Simulation summary

With DFT (r2SCAN), we obtain for aluminum impurity at the (11-23)[1-100] symmetric tilt boundary in hexagonal close-packed ruthenium (1 solute atom per 0.83 nm²) (remark: this method missed its lab check) a min E_seg vs. substitutional solute in bulk Ru (E_seg < 0: segregation favored) of -0.79 eV.